First-principles data

Crystal; Symmetry; System; Functional; Remark; Result
In2NP; P3m1, trigonal; Te replacing P (site 1 of 2), 1-in-8 replacement; hybrid DFT (HSE06); -; computed gap between filled and empty levels 0.000 eV
MgZn2O3; Cc, monoclinic; (0 1 0) slab, 14.5 Å thick film; HISS; doubtful: it includes the strain energy of another functional's geometry; surface energy 1.28 J/m²
1T-titanium ditelluride; P-3m1, trigonal; Bi replacing Ti, 1-in-9 replacement; PET-MAD-S 1.6 (machine-learned potential); doubtful: it includes the strain energy of another functional's geometry; substitution energy 2.60 eV
YSc3In2N6; P-3m1, trigonal; neutral In vacancy, supercell of 36 atoms; DFT (r2SCAN); -; "mean outward shift of the defect site's first shell of neighbours 0.117 Å; largest shift of a host atom 0.133 Å"
chalcopyrite zinc tin arsenide; I-42d, tetragonal; -; PET-MAD-S 1.6 (machine-learned potential); -; bulk modulus 58 GPa
CdZnSi2As4; I-4, tetragonal; -; PET-OMat-S (machine-learned potential); -; formation energy -0.14 eV per atom
MgPt2Pd8; P-1, triclinic; neutral Pd vacancy (site 4 of 4), 33 atoms per supercell, pure elements as reference; DFT (PBEsol); -; formation energy 1.51 eV
NbRhPtPd; I-4m2, tetragonal; -; r2SCAN+SOC; -; formation energy -0.57 eV per atom